Compound, Space group, Case, Functional, Result
tetragonal NpOCl₄, No. 87, 300 K, r2SCAN+rVV10, median group velocity of heat-carrying phonons along the direction of highest thermal conductivity 4.5 km/s; median lifetime of phonons carrying heat along the best-conducting direction 2.9 ps
Bi2NiAlO6, R3, at 600 K, r2SCAN+U, median heat-carrier MFP 23 nm; median group velocity v_g of the heat carriers 2.5 km/s; τ_median of heat-conducting phonons 8.1 ps